The F$_\text{O}$-V$_\text{O}$ associate in baddeleyite (zirconia) (lowest-energy configuration for each charge state) was studied in DFT-HSE06 (remark: the supercell may bias an open shell's anisotropy; not checked against measurements), where its hydrostatic strain-induced shift in formation energy for charge state q = 0 at ΔV/V = -1.5% equals 3 meV, its hydrostatic strain-induced shift in formation energy for charge state q = 0 at ΔV/V = +1.5% equals -10 meV, its change in defect formation energy at -2% biaxial strain in the (001) plane for charge state 0 equals 22 meV, its change in defect formation energy at +2% biaxial strain in the (001) plane for charge state 0 equals -102 meV, its strain-induced shift in formation energy for charge state q = 0, uniaxial stress along [100], ε = -1% equals 1 meV and its strain-induced shift in formation energy for charge state q = 0, uniaxial stress along [100], ε = +1% equals -8 meV.
Within DFT-PBEsol, Ge$_\text{Si}$ in C54 titanium disilicide (Fddd) (remark: not checked against measurements) is found to have a ΔE^f (hydrostatic, ΔV/V$_{0}$ = -1.5%) of 36 meV, a ΔE^f (hydrostatic, ΔV/V$_{0}$ = +1.5%) of -35 meV, a formation energy shift under -2% in-plane biaxial strain on (001) of 87 meV, a formation energy shift under +2% in-plane biaxial strain on (001) of -80 meV, a ΔE$_{f}$ at -1% strain under uniaxial stress along [100] of 20 meV and a ΔE$_{f}$ at +1% strain under uniaxial stress along [100] of -19 meV.
The Ti$_\text{Hf}$-N$_\text{i}$ associate in monoclinic hafnium oxide (lowest-energy configuration for each charge state) was studied in DFT-HSE06 (remark: not checked against measurements), where its shift of the defect formation energy on -1.5% hydrostatic volume change, q = +1, Fermi level pinned at the valence band maximum equals -63 meV, its shift of the defect formation energy on +1.5% hydrostatic volume change, q = +1, Fermi level pinned at the valence band maximum equals 52 meV, its formation enthalpy change of the defect in charge state +1 with -2% equibiaxial strain in the (001) plane, Fermi energy at the valence-band edge equals -47 meV, its formation enthalpy change of the defect in charge state +1 with +2% equibiaxial strain in the (001) plane, Fermi energy at the valence-band edge equals 22 meV, its change in defect formation energy at -1% strain under uniaxial stress along [100], charge state +1, Fermi level at the VBM equals -50 meV and its change in defect formation energy at +1% strain under uniaxial stress along [100], charge state +1, Fermi level at the VBM equals 48 meV.
Within DFT-HSE06, the W$_\text{In}$-V$_\text{Zn}$ associate in monoclinic IGZO (P2/m) (chemically ordered cations, lowest-energy relaxed structure in each charge state) (remark: the supercell may bias an open shell's anisotropy; not checked against measurements) is found to have a shift of the defect formation energy on -1.5% hydrostatic volume change, q = +2, Fermi level pinned at the valence band maximum of 9 meV, a shift of the defect formation energy on +1.5% hydrostatic volume change, q = +2, Fermi level pinned at the valence band maximum of -40 meV, a formation enthalpy change of the defect in charge state +2 with -2% equibiaxial strain in the (001) plane, Fermi energy at the valence-band edge of -443 meV, a formation enthalpy change of the defect in charge state +2 with +2% equibiaxial strain in the (001) plane, Fermi energy at the valence-band edge of 362 meV, a change in defect formation energy at -1% strain under uniaxial stress along [100], charge state +2, Fermi level at the VBM of -10 meV and a change in defect formation energy at +1% strain under uniaxial stress along [100], charge state +2, Fermi level at the VBM of -1 meV.
Within DFT-HSE06, Si on Ga's site in wurtzite GaN (P63mc) (in its lowest form at each charge) (remark: not checked against measurements) is found to have a shift of the defect formation energy on -1.5% hydrostatic volume change, q = +1, Fermi level pinned at the valence band maximum of -98 meV, a shift of the defect formation energy on +1.5% hydrostatic volume change, q = +1, Fermi level pinned at the valence band maximum of 95 meV, a formation enthalpy change of the defect in charge state +1 with -2% equibiaxial strain in the (001) plane, Fermi energy at the valence-band edge of -135 meV, a formation enthalpy change of the defect in charge state +1 with +2% equibiaxial strain in the (001) plane, Fermi energy at the valence-band edge of 269 meV, a change in defect formation energy at -1% strain under uniaxial stress along [100], charge state +1, Fermi level at the VBM of 15 meV and a change in defect formation energy at +1% strain under uniaxial stress along [100], charge state +1, Fermi level at the VBM of 59 meV.
The V$_\text{Al}$-H$_\text{i}$ associate in corundum (alumina) (lowest-energy configuration for each charge state) was studied in DFT-HSE06 (remark: the spin is unsure; the supercell may bias an open shell's anisotropy; not checked against measurements), where its hydrostatic strain-induced shift in formation energy for charge state q = 0 at ΔV/V = -1.5% equals 80 meV, its hydrostatic strain-induced shift in formation energy for charge state q = 0 at ΔV/V = +1.5% equals -93 meV, its change in defect formation energy at -2% biaxial strain in the (001) plane for charge state 0 equals 2 meV, its change in defect formation energy at +2% biaxial strain in the (001) plane for charge state 0 equals -177 meV, its E$_{form}$(ε = -1%) − E$_{form}$(ε = 0), uniaxial σ ∥ [100], q = 0, lowest-energy orientation equals -7 meV and its E$_{form}$(ε = +1%) − E$_{form}$(ε = 0), uniaxial σ ∥ [100], q = 0, lowest-energy orientation equals -34 meV.
Re on Ga's site in beta-Ga2O3 (C2/m) (in its lowest form at each charge) was studied in DFT-HSE06 (remark: the supercell may bias an open shell's anisotropy; not checked against measurements), where its shift of the defect formation energy on -1.5% hydrostatic volume change, q = +3, Fermi level pinned at the valence band maximum equals 105 meV, its shift of the defect formation energy on +1.5% hydrostatic volume change, q = +3, Fermi level pinned at the valence band maximum equals -110 meV, its formation enthalpy change of the defect in charge state +3 with -2% equibiaxial strain in the (001) plane, Fermi energy at the valence-band edge equals 124 meV, its formation enthalpy change of the defect in charge state +3 with +2% equibiaxial strain in the (001) plane, Fermi energy at the valence-band edge equals 108 meV, its change in defect formation energy at -1% strain under uniaxial stress along [100], charge state +3, Fermi level at the VBM equals -35 meV and its change in defect formation energy at +1% strain under uniaxial stress along [100], charge state +3, Fermi level at the VBM equals 35 meV.
Fe$_\text{Ir}$ in iridium was studied in DFT-PBEsol (remark: this method missed its lab check), where its ΔE^f (hydrostatic, ΔV/V$_{0}$ = -1.5%) equals -96 meV, its ΔE^f (hydrostatic, ΔV/V$_{0}$ = +1.5%) equals 83 meV, its formation energy shift under +2% in-plane biaxial strain on (111) equals 131 meV, its ΔE$_{f}$ at -1% strain under uniaxial stress along [100] equals -30 meV and its ΔE$_{f}$ at +1% strain under uniaxial stress along [100] equals 22 meV.
Within DFT-HSE06, B$_\text{Si}$ in 4H-silicon carbide (lowest-energy configuration for each charge state) (remark: not checked against measurements) is found to have a shift of the defect formation energy on -1.5% hydrostatic volume change, q = -1, Fermi level pinned at the valence band maximum of -139 meV, a shift of the defect formation energy on +1.5% hydrostatic volume change, q = -1, Fermi level pinned at the valence band maximum of 133 meV, a formation enthalpy change of the defect in charge state -1 with -2% equibiaxial strain in the (001) plane, Fermi energy at the valence-band edge of -439 meV, a formation enthalpy change of the defect in charge state -1 with +2% equibiaxial strain in the (001) plane, Fermi energy at the valence-band edge of 214 meV, a formation energy at -1% strain under [100] uniaxial stress relative to the unstrained crystal, charge state -1, energetically most favourable orientation, Fermi level at the valence band maximum of -135 meV and a formation energy at +1% strain under [100] uniaxial stress relative to the unstrained crystal, charge state -1, energetically most favourable orientation, Fermi level at the valence band maximum of 28 meV.
Within DFT-HSE06, Sr on Al's site in wurtzite AlN (P63mc) (in its lowest form at each charge) (remark: not checked against measurements) is found to have a shift of the defect formation energy on -1.5% hydrostatic volume change, q = -1, Fermi level pinned at the valence band maximum of 336 meV, a shift of the defect formation energy on +1.5% hydrostatic volume change, q = -1, Fermi level pinned at the valence band maximum of -332 meV, a formation enthalpy change of the defect in charge state -1 with -2% equibiaxial strain in the (001) plane, Fermi energy at the valence-band edge of 877 meV, a formation enthalpy change of the defect in charge state -1 with +2% equibiaxial strain in the (001) plane, Fermi energy at the valence-band edge of -936 meV, a formation energy at -1% strain under [100] uniaxial stress relative to the unstrained crystal, charge state -1, energetically most favourable orientation, Fermi level at the valence band maximum of 161 meV and a formation energy at +1% strain under [100] uniaxial stress relative to the unstrained crystal, charge state -1, energetically most favourable orientation, Fermi level at the valence band maximum of -170 meV.
Within DFT-HSE06, Sn$_\text{Si}$ in alpha-quartz silica (P3$_{2}$21) (lowest-energy configuration for each charge state) (remark: not checked against measurements) is found to have a hydrostatic strain-induced shift in formation energy for charge state q = 0 at ΔV/V = -1.5% of 40 meV, a hydrostatic strain-induced shift in formation energy for charge state q = 0 at ΔV/V = +1.5% of -36 meV, a change in defect formation energy at -2% biaxial strain in the (001) plane for charge state 0 of 98 meV, a change in defect formation energy at +2% biaxial strain in the (001) plane for charge state 0 of -85 meV, an E$_{form}$(ε = -1%) − E$_{form}$(ε = 0), uniaxial σ ∥ [100], q = 0, lowest-energy orientation of -9 meV and an E$_{form}$(ε = +1%) − E$_{form}$(ε = 0), uniaxial σ ∥ [100], q = 0, lowest-energy orientation of -39 meV.
The C$_\text{Si}$-C$_\text{i}$ associate in silicon (lowest-energy configuration for each charge state) was studied in DFT-HSE06 (remark: the spin is unsure), where its hydrostatic strain-induced shift in formation energy for charge state q = 0 at ΔV/V = -1.5% equals -63 meV, its hydrostatic strain-induced shift in formation energy for charge state q = 0 at ΔV/V = +1.5% equals 61 meV, its formation energy relative to the unstrained crystal at -2% biaxial strain in the (001) plane, most stable orientation, defect charge 0 equals -464 meV, its formation energy relative to the unstrained crystal at +2% biaxial strain in the (001) plane, most stable orientation, defect charge 0 equals -68 meV, its E$_{form}$(ε = -1%) − E$_{form}$(ε = 0), uniaxial σ ∥ [110], q = 0, lowest-energy orientation equals -107 meV and its E$_{form}$(ε = +1%) − E$_{form}$(ε = 0), uniaxial σ ∥ [110], q = 0, lowest-energy orientation equals -17 meV.
Cr$_\text{Si}$ in β-silicon nitride (P6$_{3}$/m) (lowest-energy configuration for each charge state) was studied in DFT-HSE06 (remark: the supercell may bias an open shell's anisotropy; not checked against measurements), where its shift of the defect formation energy on -1.5% hydrostatic volume change, q = -1, Fermi level pinned at the valence band maximum equals 183 meV, its shift of the defect formation energy on +1.5% hydrostatic volume change, q = -1, Fermi level pinned at the valence band maximum equals -182 meV, its formation enthalpy change of the defect in charge state -1 with -2% equibiaxial strain in the (001) plane, Fermi energy at the valence-band edge equals 167 meV, its formation enthalpy change of the defect in charge state -1 with +2% equibiaxial strain in the (001) plane, Fermi energy at the valence-band edge equals -241 meV, its formation energy at -1% strain under [100] uniaxial stress relative to the unstrained crystal, charge state -1, energetically most favourable orientation, Fermi level at the valence band maximum equals 5 meV and its formation energy at +1% strain under [100] uniaxial stress relative to the unstrained crystal, charge state -1, energetically most favourable orientation, Fermi level at the valence band maximum equals -58 meV.
Within DFT-HSE06, Tc$_\text{In}$ in bixbyite indium oxide (Ia$\bar{3}$) (lowest-energy configuration for each charge state) (remark: the supercell may bias an open shell's anisotropy; not checked against measurements) is found to have a shift of the defect formation energy on -1.5% hydrostatic volume change, q = +3, Fermi level pinned at the valence band maximum of 19 meV, a shift of the defect formation energy on +1.5% hydrostatic volume change, q = +3, Fermi level pinned at the valence band maximum of -26 meV, a change in defect formation energy at -2% biaxial strain in the (001) plane, most favorable orientation, charge state +3, Fermi level at the VBM of 84 meV, a change in defect formation energy at +2% biaxial strain in the (001) plane, most favorable orientation, charge state +3, Fermi level at the VBM of -14 meV, a formation energy at -1% strain under [110] uniaxial stress relative to the unstrained crystal, charge state +3, energetically most favourable orientation, Fermi level at the valence band maximum of 14 meV and a formation energy at +1% strain under [110] uniaxial stress relative to the unstrained crystal, charge state +3, energetically most favourable orientation, Fermi level at the valence band maximum of -15 meV.
Within DFT-HSE06, a vacancy of O next to interstitial H in hexagonal La2O3 (P-3m1) (in its lowest form at each charge) (remark: the supercell may bias an open shell's anisotropy; not checked against measurements) is found to have a shift of the defect formation energy on -1.5% hydrostatic volume change, q = -3, Fermi level pinned at the valence band maximum of 122 meV, a shift of the defect formation energy on +1.5% hydrostatic volume change, q = -3, Fermi level pinned at the valence band maximum of -140 meV, a formation enthalpy change of the defect in charge state -3 with -2% equibiaxial strain in the (001) plane, Fermi energy at the valence-band edge of 183 meV, a formation enthalpy change of the defect in charge state -3 with +2% equibiaxial strain in the (001) plane, Fermi energy at the valence-band edge of -537 meV, a change in defect formation energy at -1% strain under uniaxial stress along [100], charge state -3, Fermi level at the VBM of -82 meV and a change in defect formation energy at +1% strain under uniaxial stress along [100], charge state -3, Fermi level at the VBM of -76 meV.
N on Si's site in zinc-blende SiGe (F-43m) (an ordered alloy, in its lowest form at each charge) was studied in DFT-HSE06 (remark: not checked against measurements), where its shift of the defect formation energy on -1.5% hydrostatic volume change, q = +1, Fermi level pinned at the valence band maximum equals -176 meV, its shift of the defect formation energy on +1.5% hydrostatic volume change, q = +1, Fermi level pinned at the valence band maximum equals 169 meV, its change in defect formation energy at -2% biaxial strain in the (001) plane, most favorable orientation, charge state +1, Fermi level at the VBM equals -223 meV, its change in defect formation energy at +2% biaxial strain in the (001) plane, most favorable orientation, charge state +1, Fermi level at the VBM equals 447 meV, its formation energy at -1% strain under [110] uniaxial stress relative to the unstrained crystal, charge state +1, energetically most favourable orientation, Fermi level at the valence band maximum equals -2 meV and its formation energy at +1% strain under [110] uniaxial stress relative to the unstrained crystal, charge state +1, energetically most favourable orientation, Fermi level at the valence band maximum equals 111 meV.
Within RPBE, Cu$_\text{Fe}$ in ferrite (iron) (remark: this method missed its lab check) is found to have a ΔE^f (hydrostatic, ΔV/V$_{0}$ = -1.5%) of 50 meV, a ΔE^f (hydrostatic, ΔV/V$_{0}$ = +1.5%) of -61 meV, a formation energy shift under -2% in-plane biaxial strain on (110) of 73 meV, a formation energy shift under +2% in-plane biaxial strain on (110) of -97 meV, a ΔE$_{f}$ at -1% strain under uniaxial stress along [100] of 8 meV and a ΔE$_{f}$ at +1% strain under uniaxial stress along [100] of -14 meV.
Within DFT-PBEsol, Zn on Cu's site in theta-CuAl2 (I4/mcm) (remark: not checked against measurements) is found to have a ΔE^f (hydrostatic, ΔV/V$_{0}$ = -1.5%) of 43 meV, a ΔE^f (hydrostatic, ΔV/V$_{0}$ = +1.5%) of -42 meV, a formation energy shift under -2% in-plane biaxial strain on (001) of 87 meV, a formation energy shift under +2% in-plane biaxial strain on (001) of -63 meV, a ΔE$_{f}$ at -1% strain under uniaxial stress along [100] of 12 meV and a ΔE$_{f}$ at +1% strain under uniaxial stress along [100] of -9 meV.
Within DFT-HSE06, the La$_\text{Hf}$-H$_\text{i}$ associate in monoclinic HZO (Pc) (ordered phase of the alloy, minimum-energy defect configuration at each q) (remark: not checked against measurements) is found to have a hydrostatic strain-induced shift in formation energy for charge state q = 0 at ΔV/V = -1.5% of 309 meV, a hydrostatic strain-induced shift in formation energy for charge state q = 0 at ΔV/V = +1.5% of -302 meV, a change in defect formation energy at -2% biaxial strain in the (001) plane for charge state 0 of 576 meV, a change in defect formation energy at +2% biaxial strain in the (001) plane for charge state 0 of -528 meV, a strain-induced shift in formation energy for charge state q = 0, uniaxial stress along [100], ε = -1% of 90 meV and a strain-induced shift in formation energy for charge state q = 0, uniaxial stress along [100], ε = +1% of -85 meV.
Within RPBE, Cu$_\text{Ni}$ in nickel (remark: this method missed its lab check) is found to have a ΔE^f (hydrostatic, ΔV/V$_{0}$ = -1.5%) of 17 meV, a ΔE^f (hydrostatic, ΔV/V$_{0}$ = +1.5%) of -17 meV, a formation energy shift under -2% in-plane biaxial strain on (111) of 32 meV, a formation energy shift under +2% in-plane biaxial strain on (111) of -33 meV, a ΔE$_{f}$ at -1% strain under uniaxial stress along [100] of 3 meV and a ΔE$_{f}$ at +1% strain under uniaxial stress along [100] of -4 meV.
Within DFT-HSE06, the H$_\text{i}$-H$_\text{i}$ associate in fluorite calcium fluoride (lowest-energy configuration for each charge state) (remark: the pair may not be bound; not checked against measurements) is found to have a shift of the defect formation energy on -1.5% hydrostatic volume change, q = +2, Fermi level pinned at the valence band maximum of 142 meV, a shift of the defect formation energy on +1.5% hydrostatic volume change, q = +2, Fermi level pinned at the valence band maximum of -148 meV, a change in defect formation energy at -2% biaxial strain in the (001) plane, most favorable orientation, charge state +2, Fermi level at the VBM of 324 meV, a change in defect formation energy at +2% biaxial strain in the (001) plane, most favorable orientation, charge state +2, Fermi level at the VBM of -175 meV, a formation energy at -1% strain under [110] uniaxial stress relative to the unstrained crystal, charge state +2, energetically most favourable orientation, Fermi level at the valence band maximum of -10 meV and a formation energy at +1% strain under [110] uniaxial stress relative to the unstrained crystal, charge state +2, energetically most favourable orientation, Fermi level at the valence band maximum of -96 meV.
Fe$_\text{Ag}$ in silver was studied in DFT-PBEsol (remark: this method missed its lab check), where its ΔE^f (hydrostatic, ΔV/V$_{0}$ = -1.5%) equals -44 meV, its ΔE^f (hydrostatic, ΔV/V$_{0}$ = +1.5%) equals 41 meV, its formation energy shift under -2% in-plane biaxial strain on (111) equals -69 meV, its formation energy shift under +2% in-plane biaxial strain on (111) equals 62 meV, its ΔE$_{f}$ at -1% strain under uniaxial stress along [100] equals -5 meV and its ΔE$_{f}$ at +1% strain under uniaxial stress along [100] equals 4 meV.
Within DFT-PBEsol, Ga$_\text{Al}$ in L12 scandium trialuminide (remark: not checked against measurements) is found to have a ΔE^f (hydrostatic, ΔV/V$_{0}$ = -1.5%) of -9 meV, a ΔE^f (hydrostatic, ΔV/V$_{0}$ = +1.5%) of 8 meV, a strain-induced change in formation energy for the most favourable defect orientation, (001) biaxial strain of -2% of -22 meV, a strain-induced change in formation energy for the most favourable defect orientation, (001) biaxial strain of +2% of 12 meV, a strain-induced shift in formation energy for the lowest-energy defect orientation, uniaxial stress along [100], -1% strain of -5 meV and a strain-induced shift in formation energy for the lowest-energy defect orientation, uniaxial stress along [100], +1% strain of 2 meV.
Within DFT-PBEsol, F$_\text{N}$ in theta-tantalum nitride (remark: not checked against measurements) is found to have a ΔE^f (hydrostatic, ΔV/V$_{0}$ = -1.5%) of 104 meV, a ΔE^f (hydrostatic, ΔV/V$_{0}$ = +1.5%) of -110 meV, a formation energy shift under -2% in-plane biaxial strain on (001) of 48 meV, a formation energy shift under +2% in-plane biaxial strain on (001) of -138 meV, a ΔE$_{f}$ at -1% strain under uniaxial stress along [100] of 18 meV and a ΔE$_{f}$ at +1% strain under uniaxial stress along [100] of -13 meV.